Calculated properties

KLaHf2S6 in C2/m by DFT-r2SCAN -> average volume per atom 30.1 Å^3/atom
BaCaPt in Pnma by DFT-r2SCAN -> average volume per atom 30.7 Å^3/atom